Computed values

1. Si(111) covered by 1 ML H (one per top Si atom), etch step (*Si)SiH2F + HF(g) → *SiH + SiH2F2(g) (HF breaking the last Si-Si back bond), 1.15 nm² surface cell: r²SCAN+rVV10 (remark: not checked against measurements) E_ads before reaction (negative = bound) -0.31 eV, ΔE_rxn (separated reactants → separated products) -1.32 eV, energy of the adsorbed products relative to the separated reactants, before desorption -1.42 eV, energy of the desorbed gaseous product relative to its adsorbed state 0.10 eV
2. adsorption system of MoO2Cl2 on hydroxylated HfO2(-111) (monoclinic phase), 2.3 terminal and 2.3 bridging OH nm^-2, adsorbed as the whole molecule, 0.76 per square nanometre: ωB97M-V//r²SCAN+rVV10 (remark: not checked against measurements) adsorption energy (negative if bound) -2.41 eV
3. a-Si3N4 with an areal density of 4.3 per nm² for NH2 and 4.3 per nm² for NH, inhibitor layer of CF3C2H4SH (bound by CF3C2H4SH + NH2* → C3H4SF3* + NH3), 1.16 nm² supercell: ωB97M-V//r²SCAN+rVV10 (remark: r2SCAN+rVV10 missed its lab check on layers' densities and losses; one patch of a glass that a learned potential made; the slab has a lower form; this layer may not form) saturated surface coverage, with filling stopped when sites run out or the energy gain per further molecule is more than 0.6 eV below that of the first 3.4 molecules per nm²
4. free-standing ZrO2 slab (parent phase: monoclinic P21/c, orientation: (-111), cation layers: 2), exchange of one O for 2 F on both faces, 4 per face per 44 Å² cell: r²SCAN+rVV10 (remark: the same calculation in HSE06 missed its lab check; it may have no barrier to the lower form; only metastable; the k-mesh can miss a band edge) bulk-based ionization potential (IP) of the surface with higher E_vac 9.78 eV, ionisation energy from the bulk band edge (face with the lower vacuum level) 9.71 eV
5. aqueous [TiO(NO3)(OH)(H2O)3], distorted octahedral, singlet, ligand bound by 1 O; ligand, in any protonation state: nitrate: B3LYP-D4/C-PCM with no outer waters highest harmonic vibrational frequency 3840 cm^-1
6. reactant complex of the gas-phase abstraction Ti(N(CH3)2)4 + H → Ti(CH3NCH2)(N(CH3)2)3 + H2, spin doublet: PW6B95-D3(BJ)//ωB97X-D3(BJ) (remark: not checked against measurements) enthalpy relative to the separated reactants at 298 K -31.5 kJ mol⁻¹
7. gas-phase DEA channel AlCl3(py) + e⁻ → Cl⁻ + AlCl2(py), py: pyridine: B2GP-PLYP-D3(BJ)//ωB97X-D3(BJ) (remark: not checked against measurements) minimum energy thermochemically required for the reaction at 0 K 1.82 eV
8. α-quartz SiO2 (P3221), N_O-N_O complex, charge +1, spin 1/2, about C1 symmetry, nucleus: Si with 3 O at 1.59 to 1.62 Å and 1 N at 1.85 Å, 2.79 Å from the atom with the most spin: HSE06 (remark: the isotropic part lacks core polarization) isotropic hyperfine interaction with the ²⁹Si nucleus 17.1 MHz, anisotropic ²⁹Si hyperfine constant b (A∥ = a + 2b) 0.51 MHz
9. the gas-phase reaction Al(N(CH3)2)(CH3)2 → AlH(CH3)2 + CH3NCH2: ωB97M(2)//PBE0-D3(BJ) (remark: the same calculation in ωB97M-V missed its lab check on main-group barriers; the saddle lies below the separated products) enthalpy barrier at 298 K for one step 166.8 kJ mol⁻¹
10. gas-phase DEA pathway from IrH(PF3)2 to the fragment anion PF3⁻ and its neutral counterpart IrH(PF3): PBE0-D3(BJ)//ωB97X-D3(BJ) (remark: not checked against measurements) minimum energy thermochemically required for the reaction at 0 K 2.30 eV
11. gaseous Ru(EtCp)Et⁻, doublet, anion of: ethyl(ethylcyclopentadienyl)ruthenium: r²SCAN-D4//ωB97X-D3(BJ) Eel(quartet) − Eel(doublet) 0.66 eV
12. AlCl(a) → Al(a) + Cl(a) dissociation step on the W(110) facet: harmonic transition-state theory on optB88-vdW//rev-vdW-DF2 (remark: the same calculation in rev-vdW-DF2 missed its lab check on barriers; DFT didn't follow the whole path) decadic logarithm of the forward rate coefficient in s⁻¹ at 200 °C 7.2, decadic logarithm of the forward rate coefficient in s⁻¹ at 300 °C 8.1, decadic logarithm of the forward rate coefficient in s⁻¹ at 400 °C 8.7, log10 of the backward rate constant in site⁻¹ s⁻¹ at 300 °C and unit coverages 8.2, log10 of the reactive uptake coefficient per gas-surface collision at T = 300 °C 0.0
13. OH-terminated amorphous TiO2 (4.1 OH nm⁻²), MoO2Cl2 adsorbed, 1.46 nm² supercell: transition-state theory on rev-vdW-DF2//r²SCAN+rVV10 (remark: not checked against measurements; one patch of a glass that a learned potential made) molecular desorption activation energy from the local Arrhenius slope at 250 °C 0.95 eV, common logarithm of k_des in s⁻¹ for the molecularly adsorbed species leaving intact at 150 °C 7.1, common logarithm of k_des in s⁻¹ for the molecularly adsorbed species leaving intact at 250 °C 9.3, common logarithm of k_des in s⁻¹ for the molecularly adsorbed species leaving intact at 350 °C 10.8, common logarithm of k_des in s⁻¹ for the molecularly adsorbed species leaving intact at 450 °C 11.8
14. acetic acid adsorbed on bare α-Al2O3(0001), coverage 0.73 per nm², intact: r²SCAN+rVV10 (remark: at best metastable, as a reacted form is lower in r2SCAN+rVV10) E_def(surface) 0.41 eV, adsorbate preparation energy 0.12 eV, adsorbate-surface interaction energy E_int at the adsorbed geometry -2.24 eV, non-local van der Waals contribution to the adsorption energy -0.23 eV
15. distorted form of the adsorbate-free c-TaN(100) surface, N atom (bonded to 2 Ta of the surface) of reacted NF3 (split into N (on Ta) and 3 × F (on Ta)), surface coverage 0.65 nm⁻²: PBEsol ΔSCF on r²SCAN+rVV10 geometries (remark: its lab check passed, but had no case like this; the thin slab distorts; the surface is metastable, as it has a lower form; the slab is probably too thin, so it may be 0.4 eV off; other products may be lower) N 1s core-level binding energy (CLBE, Fermi-level reference, aligned to one measured peak) 396.59 eV, nitrogen 1s core-electron binding energy shift (ΔCEBE) from the same level in the substrate -2.05 eV
16. p(2×1)-O/Mo(110) (0.5 ML, threefold hollow), Mo atom (in Cl3MoO; bonded to O and 3 Cl, and to 2 O of the surface) of reacted MoOCl4 (split into Cl3MoO (on Mo and O) and Cl (on Mo)), surface coverage 0.89 nm⁻²: r²SCAN ΔSCF on r²SCAN+rVV10 geometries (remark: its lab check passed, but had no case like this; other products may be lower; less sure for a transition metal in a compound) Mo 3d5/2 core-level binding energy (CLBE, Fermi-level reference, aligned to one measured peak) 229.45 eV, molybdenum 3d5/2 core-electron binding energy shift (ΔCEBE) from the same level in the substrate 1.55 eV, Mo 3d5/2 core-level shift excluding final-state screening, relative to the same line of the substrate 1.57 eV, Mo 3d5/2 final-state shift vs. the substrate line -0.02 eV
17. alpha-BeO, H_i-H_i complex, global-minimum configuration found for each charge state: DD-r²SCAN (remark: the pair may not be bound; not checked against measurements) relaxation volume for q = -2, EF at the VBM 13.4 Å³, relaxation volume for q = -2, EF at the CBM -2.9 Å³, dΔE_f/dε for (001) in-plane biaxial strain (positive in tension), q = -2, εF = 0 at the VBM -407 meV/%, strain derivative of the defect formation energy under uniaxial tension along [100], charge state -2, Fermi level at the VBM -153 meV/%
18. gaseous methoxo(methyl)bis(methylcyclopentadienyl)zirconium (Zr(MeCp)2Me(OMe)), O atom (bonded to C and Zr), free gas-phase molecule: r²SCAN+rVV10 bond length d(O-C) 1.39 Å, bond length d(O-Zr) 1.95 Å
19. the gas-phase ion-pair formation e⁻ + GaO2 → GaO⁺ + O⁻ + e⁻: B2GP-PLYP-D3(BJ)//ωB97X-D3(BJ) (remark: not checked against measurements) minimum energy thermochemically required for the reaction at 0 K 11.64 eV
20. amorphous InGaZnO4 of low density (5.53 g/cm³), O atom (neighbours Ga at 1.85 Å (which has 4 O), Ga at 1.87 Å (4 O), Zn at 1.96 Å (4 O)), defect-free, quenched sample 4, 1 eV broadening, energy scale calibrated to ZnO's measured peak: LAK with a full core hole on r²SCAN geometries (remark: such values missed their lab check; a learned potential made the glass) onset energy of the oxygen K-edge NEXAFS spectrum at the 0.25 Mb level 532.47 eV, E_centroid (O K-edge XAS, 528–548 eV) 538.78 eV, O K-edge NEXAFS peak position (1st of 2) 535.8 eV, photon energy of O K-edge absorption peak 2 of 2 540.9 eV
21. Co(0001) surface, no adsorbates or surface termination groups, reaction MoO2Cl2 → MoOCl2* + O* (dissociative adsorption), 0.84 nm² surface cell: r²SCAN+rVV10 (remark: not checked against measurements; other bonds change too) reaction energy with the separated reactants as the zero of energy, to the product -2.20 eV
22. MnP-type RhSi(011) slab in which one Rh atom 0.8 Å below the Si-terminated surface is replaced by Hf, b < a < c setting: rev-vdW-DF2 (remark: metastable, as a structure with a displaced host atom lies lower) vertical position of Hf above the clean surface's outermost atoms -0.40 Å, shift of Hf from its lattice site 0.42 Å, minimum Hf–Si interatomic distance 2.60 Å, minimum Hf–Rh interatomic distance 2.74 Å, QTAIM charge of Hf 1.44 e, maximum displacement of the host atoms 0.47 Å
23. P substituting for Mo at the coincidence interface of tetragonal MoSi2(110) with Ta-terminated WC-type TaN(0001), solute coverage 1 atom per 0.71 nm², 4:9 coincidence cell, 0.1° rotation, TaN strained 2.8% and 2.5%: r2SCAN (remark: not checked against measurements; an idealized interface, with no sites tried inside the TaN; the host has moments that may be an artifact; the conductor would break within itself first) surface segregation energy of a substitutional solute from bulk MoSi2 onto the MoSi2 fracture surface (< 0 when bound) -4.48 eV
24. perovskite SrTiO3 with 4 Sn for Ti in 8 formula units, one quasi-random cell, stress-free: LDA (remark: not checked against measurements) energy of formation from the perovskites, 0.5 SrTiO3 + 0.5 SrSnO3 49.4 meV per formula unit